Computed values

At the GGA-PBE level, the (100) surface plane of ZrGa3 (I4/mmm) (slab thickness = 5.9 Å) shows a DOS near E_F (about ±0.2 eV) of 0.686 states/eV per atom.
At the GGA-PBEsol level, CrB4 (Pnnm) shows a DOS near E_F (about ±0.2 eV) of 0.084 states/eV per atom.